Simulation summary

DD-RSH-CAM predicts that ordered AlP₀.₆As₀.₄ (Cm, No. 8) has a calculated electronic band gap of 2.4 eV.
MS2 gives LaAgZn2 (F-43m) a calculated electronic band gap of 0.0 eV.